First-principles data

| crystal | case | theory | remark | segregation energy at the most stable site, relative to a substitutional site in bulk Ru (negative = favorable segregation) [eV] |
|---|---|---|---|---|
| Al at the [12̄10](101̄2) STGB in hcp Ru (tilt axis [12̄10], boundary plane (101̄2)) | areal solute density 1/0.69 nm⁻² | GGA-PBEsol | the same calculation in r2SCAN missed its lab check | -0.61 |